Crystal; Space group; System; Method; Remark; Result
tetragonal mercury tungsten oxide (Hg₂WO₄); I4/mmm; in the Hg₂CrO₄ lattice; DFT (PBE); -; electronic DOS in a window of about ±0.2 eV centered on the Fermi energy 0.328 states/eV per atom
orthorhombic IrCo₅ intermetallic; Cmmm; uniaxially strained by -3% along [100], zero transverse strain; DFT (PBEsol); -; "electronic DOS in a window of about ±0.2 eV centered on the Fermi energy 1.470 states/eV per atom; spin polarisation near the Fermi level -18.45 %; max. atomic spin moment ms 1.437 Bohr magnetons; uniaxial stress (tension positive) -10.69 GPa"
hexagonal GeS; P6̄m2; -; DFT (PBEsol); -; "electronic DOS in a window of about ±0.2 eV centered on the Fermi energy 0.302 states/eV per atom; Fermi velocity averaged over the Fermi surface 7.434 10⁵ m/s"
monoclinic Cu₃GeO₄; Cm; in the Sn₃GeO₄ lattice; DFT (LDA); -; "electronic DOS in a window of about ±0.2 eV centered on the Fermi energy 0.752 states/eV per atom; max. atomic spin moment ms 0.000 Bohr magnetons"
tetragonal calcium hafnium nickel carbide (CaHfNi₂C₂); P4̄m2; -; DFT (LDA); -; "electronic DOS in a window of about ±0.2 eV centered on the Fermi energy 0.468 states/eV per atom; G_Hill 62.90 GPa; Hill-averaged Young's modulus 165.1 GPa; elastic constant C11 378.3 GPa; elastic constant C12 78.69 GPa; elastic constant C13 60.52 GPa"
tetragonal lead copper zinc oxide (Pb₂CuZnO₄); P4/mmm; -; rev-vdW-DF2; -; electronic DOS in a window of about ±0.2 eV centered on the Fermi energy 0.104 states/eV per atom
B2 NiAl; Pm3̄m; -; WC; -; "electronic DOS in a window of about ±0.2 eV centered on the Fermi energy 0.412 states/eV per atom; Fermi velocity averaged over the Fermi surface 7.370 10⁵ m/s"
rhombohedral CrRuCN; R3m; -; DFT (PBE); -; "electronic DOS in a window of about ±0.2 eV centered on the Fermi energy 0.826 states/eV per atom; Fermi velocity averaged over the Fermi surface 1.625 10⁵ m/s; spin polarisation near the Fermi level 52.17 %; max. atomic spin moment ms 1.957 Bohr magnetons"
Nb2CGe MAX phase; P63/mmc; -; DFT (PBEsol); -; electronic DOS in a window of about ±0.2 eV centered on the Fermi energy 0.397 states/eV per atom
orthorhombic hafnium silicide (HfSi); Pnma; in the TiSi lattice; DFT (r2SCAN); -; electronic DOS in a window of about ±0.2 eV centered on the Fermi energy 0.174 states/eV per atom
manganese chromium oxide (MnCrO₄); -; two-dimensional crystal, in the FeCrO₄ lattice; WC; -; "electronic DOS in a window of about ±0.2 eV centered on the Fermi energy 0.425 states/eV per atom; spin polarisation near the Fermi level 100 %"
tetragonal MnFePt₆ intermetallic; P4/mmm; -; WC; -; "electronic DOS in a window of about ±0.2 eV centered on the Fermi energy 0.827 states/eV per atom; spin polarisation near the Fermi level 4.41 %; max. atomic spin moment ms 3.737 Bohr magnetons"
tetragonal tantalum molybdenum nitride (Ta₃Mo₃N₄); P4mm; shear strain of +2.25% between the [001] and [110] directions; DFT (PBEsol); -; "electronic DOS in a window of about ±0.2 eV centered on the Fermi energy 0.314 states/eV per atom; elastic strain energy 2.569 meV atom⁻¹; τ 3.204 GPa"
ZrSnTe4; P3m1; +1.6% biaxial strain in the (0001) plane; PBE+D3(BJ); -; "electronic DOS in a window of about ±0.2 eV centered on the Fermi energy 0.382 states/eV per atom; elastic strain energy 3.523 meV atom⁻¹; mean in-plane stress (negative in compression) 1.186 GPa"
orthorhombic AuCuSn₈ intermetallic; C222; -; DFT (r2SCAN); doubtful; electronic DOS in a window of about ±0.2 eV centered on the Fermi energy 0.423 states/eV per atom
cubic platinum silicide (PtSi); Pm3̄m; -; DFT (PBE); -; "electronic DOS in a window of about ±0.2 eV centered on the Fermi energy 0.325 states/eV per atom; Fermi velocity averaged over the Fermi surface 9.815 10⁵ m/s"